Calculated properties

the gas-phase addition Nb((CH3)3CN)(N(CH3)2)3 + H2 → NbH((CH3)3CNH)(N(CH3)2)3 was studied in ωB97M-V//ωB97X-D3(BJ), where its Eckart tunneling factor at the highest transition state (100 °C) equals 5.6, its Eckart tunneling factor at the highest transition state (200 °C) equals 2.6, its Eckart tunneling factor at the highest transition state (300 °C) equals 1.9 and its Eckart tunneling factor at the highest transition state (400 °C) equals 1.6. the reaction Ta(NH2)I* → TaI* + NH2* on N-terminated ε-TaN(10-11) was studied in rev-vdW-DF2, where its Ta-N distance in the transition state (breaking bond) equals 3.13 Å, its magnitude of the transition state's imaginary frequency (rigid slab) equals 114 cm-1, its net Bader charge on the adsorbate in the transition state equals 0.21 e and its zero-point correction to the forward barrier equals -0.03 eV. Interstitial N next to interstitial N in wurtzite AlN (space group P63mc) (in its lowest form at each charge) was studied in DD-r²SCAN (remark: not checked against measurements), where its lowest principal value of the elastic dipole (positive if it expands the crystal) (charge +2, Fermi level at the valence band top) equals 16.3 eV, its middle principal value of the elastic dipole (positive if it expands the crystal) (charge +2, Fermi level at the valence band top) equals 24.4 eV and its highest principal value of the elastic dipole (positive if it expands the crystal) (charge +2, Fermi level at the valence band top) equals 34.5 eV. The band of the antisymmetric deformation of CH3 bonded to N (11 modes per cell) at the reacting site after the step Si-H* + Hf(NMe2)4 → Si-Hf(NMe2)3* + HNMe2 on Si0.5Ge0.5(100)-(2×1), with one H on each dimer atom (1.2 nm² cell) was studied in rev-vdW-DF2 (remark: one random arrangement of the alloy; the product may have lower forms), where its harmonic wavenumber (intensity-weighted mean) equals 1433 cm-1.